r²SCAN+rVV10 run on bare, unpassivated (001) surface of the C54 polymorph of TiSi2, surface Si atom (bonded to Si and 4 Ti, and to Ti of the adsorbate; level with the adsorbate-free surface's top heavy atom) beside reacted Ti(NEtMe)4 (split into C9H24N3Ti (on Si and Ti) and C3H8N (on Ti)), surface concentration Γ = 0.64 nm⁻² (remark: the thin slab distorts; the surface is metastable, as it has a lower form; other products may be lower) finished: Si-Si bond distance = 2.46 Å, shortest Si–Ti bond = 2.61 Å, maximum Si–Ti bond length = 2.82 Å, interatomic distance of the Si-Ti bond (substrate to adsorbate) = 2.67 Å